crystal; functional; minimum adsorbate–surface Al–Ru distance [Å]; shortest Al_ads–Al_surf distance [Å]; minimum adsorbate–surface Cl–Ru distance [Å]; Al-Cl bond length of the adsorbed species [Å]; Al-F bond length of the adsorbed species [Å]
Al/Ru-terminated RuAl(110) with adsorbed AlClF; rev-vdW-DF2; 2.39; 3.07; 2.54; 2.24; 1.67